Simulation summary

When the platinum germanide Pt2Ge (space group I4/mmm) is calculated with r2SCAN meta-GGA, the phonon energy at 50% accumulation of the 77 K electrical resistivity is 7.3 meV.
When the Hf-Au-Ga compound HfAuGa (space group P-6m2) is calculated with PBEsol + spin-orbit coupling, the phonon energy at 50% accumulation of the 77 K electrical resistivity is 11 meV.
We ran r2SCAN meta-GGA on Sc3Ni2Ga (space group P4/mmm) and found that its phonon energy at 50% accumulation of the 77 K electrical resistivity is 9.6 meV.
When the Ti-Ni-Ir compound TiNiIr (space group P6_3/mmc) is calculated with PBEsol + spin-orbit coupling, the phonon energy at 50% accumulation of the 77 K electrical resistivity is 17 meV.
When NaCl-type PaAs is calculated with PBEsol + spin-orbit coupling, the phonon energy at 50% accumulation of the 77 K electrical resistivity is 12 meV.
When the palladium thallium phosphide Pd5TlP (space group P4/mmm) is calculated with PBEsol + spin-orbit coupling, the phonon energy at 50% accumulation of the 77 K electrical resistivity is 10 meV.
When Sc4Sn2CN (space group P-3m1) is calculated with PBEsol + spin-orbit coupling, the phonon energy at 50% accumulation of the 77 K electrical resistivity is 12 meV.
When ThRu (space group Cmcm) is calculated with PBEsol + spin-orbit coupling, the phonon energy at 50% accumulation of the 77 K electrical resistivity is 11 meV.
We ran PBEsol + spin-orbit coupling on the lanthanum nickel antimonide La2NiSb4 (space group P-4m2) and found that its phonon energy at 50% accumulation of the 77 K electrical resistivity is 11 meV.
When rock-salt YBi (space group Fm-3m) is calculated with r2SCAN meta-GGA, the phonon energy at 50% accumulation of the 77 K electrical resistivity is 17 meV.
When BaCu2As2 (space group I4/mmm) is calculated with r2SCAN meta-GGA, the phonon energy at 50% accumulation of the 77 K electrical resistivity is 6.2 meV.
When V6C5 (space group P3112) is calculated with GGA-PBEsol, the phonon energy at 50% accumulation of the 77 K electrical resistivity is 30 meV.
We ran r2SCAN meta-GGA on the strontium gallium silicide SrGaSi (space group P-6m2) and found that its phonon energy at 50% accumulation of the 77 K electrical resistivity is 2.0 meV.
We ran r2SCAN meta-GGA on ThCr2Si2-type BaRu2As2 and found that its phonon energy at 50% accumulation of the 77 K electrical resistivity is 11 meV.
When the Mg-Rh-Ga-Sn compound Mg2Rh4GaSn (space group P4/mmm) is calculated with r2SCAN meta-GGA, the phonon energy at 50% accumulation of the 77 K electrical resistivity is 17 meV.
When the calcium aluminum silicide Ca3Al2Si2 (space group Immm) is calculated with r2SCAN meta-GGA, the phonon energy at 50% accumulation of the 77 K electrical resistivity is 16 meV.
When the Zr-Pt-Ga compound ZrPtGa (space group P-62c) is calculated with PBEsol + spin-orbit coupling, the phonon energy at 50% accumulation of the 77 K electrical resistivity is 11 meV.
When NiPo (nickel polonide) (space group P6_3/mmc) is calculated with PBEsol + spin-orbit coupling, the phonon energy at 50% accumulation of the 77 K electrical resistivity is 11 meV.
When Nb2VC2 (space group C2/m) is calculated with r2SCAN meta-GGA, the phonon energy at 50% accumulation of the 77 K electrical resistivity is 22 meV.
When the Y-Ni-Pt-Zn compound Y3NiPt2Zn3 (space group P-62m) is calculated with PBEsol + spin-orbit coupling, the phonon energy at 50% accumulation of the 77 K electrical resistivity is 11 meV.
We ran r2SCAN meta-GGA on the scandium ruthenium germanide Sc4Ru7Ge6 (space group Im-3m) and found that its phonon energy at 50% accumulation of the 77 K electrical resistivity is 16 meV.
When the Ba-Ga-Sn compound Ba2Ga7Sn (space group P-4m2) is calculated with PBEsol + spin-orbit coupling, the phonon energy at 50% accumulation of the 77 K electrical resistivity is 9.2 meV.
We ran r2SCAN meta-GGA on the Sm-Pd-Zn compound SmPdZn (space group P-62m) and found that its phonon energy at 50% accumulation of the 77 K electrical resistivity is 9.8 meV.
We ran r2SCAN meta-GGA on the scandium iridium phosphide Sc2Ir5P2 (space group P4/mmm) and found that its phonon energy at 50% accumulation of the 77 K electrical resistivity is 15 meV.
We ran r2SCAN meta-GGA on ScS (scandium monosulfide) (space group P6_3/mmc) and found that its phonon energy at 50% accumulation of the 77 K electrical resistivity is 21 meV.
We ran r2SCAN meta-GGA on the Ba-Ag compound BaAg2 (space group P6/mmm) and found that its phonon energy at 50% accumulation of the 77 K electrical resistivity is 7.4 meV.
When the Y-Pd-Al compound YPd5Al2 (space group I4/mmm) is calculated with r2SCAN meta-GGA, the phonon energy at 50% accumulation of the 77 K electrical resistivity is 14 meV.
When the Y-Pd-In compound YPd2In (space group Fm-3m) is calculated with r2SCAN meta-GGA, the phonon energy at 50% accumulation of the 77 K electrical resistivity is 5.9 meV.
When the Sc-Pt-In compound ScPtIn (space group P-62m) is calculated with r2SCAN meta-GGA, the phonon energy at 50% accumulation of the 77 K electrical resistivity is 7.6 meV.
We ran r2SCAN meta-GGA on the indium tin antimonide InSnSb (space group P3m1) and found that its phonon energy at 50% accumulation of the 77 K electrical resistivity is 7.9 meV.
We ran PBEsol + spin-orbit coupling on the iridium aluminum germanide IrAl4Ge (space group I4_1/amd) and found that its phonon energy at 50% accumulation of the 77 K electrical resistivity is 12 meV.
When orthorhombic Y3Ge5 is calculated with r2SCAN meta-GGA, the phonon energy at 50% accumulation of the 77 K electrical resistivity is 8.3 meV.